Calculated properties

HfSnS4 (Pnc2) / r2SCAN meta-GGA / effective mass of electrons 0.25 m_0
HfSiGe2O8 (C2/m) / AM05 / effective mass of electrons 0.34 m_0
Hg4Zn4Se5S3 (P1) / HSE06 hybrid DFT / effective mass of electrons 0.10 m_0
Ba3HfTi2O9 (P-3m1) / r2SCAN+D3(BJ)-ATM / effective mass of electrons 0.69 m_0
AsOBr (P4/nmm) / r2SCAN+D3(BJ) / effective mass of electrons 0.26 m_0
Bi4Te4I3Cl (Cm) / r2SCAN+D4 / effective mass of electrons 0.27 m_0
InBiS3 (Cmc21) / HSE06+D3(BJ) / effective mass of electrons 0.34 m_0
PbGeSeTe (R3m) / r2SCAN meta-GGA / effective mass of electrons 0.21 m_0
ZrPt3S3Se5 (Pm) / r2SCAN+D3(BJ) / effective mass of electrons 0.44 m_0
ordered Ge0.75Si0.25 (P-4m2), at 8 GPa / DFT (PBEsol) (remark: doubtful: the gap is so narrow that the bands may be inverted) / effective mass of electrons 0.38 m_0
Na2AgAuF8 (Fmmm) / DFT (PBEsol) (remark: doubtful) / effective mass of electrons 2.36 m_0
CsRbNa2BrCl3 (Cm) / r2SCAN meta-GGA / effective mass of electrons 0.42 m_0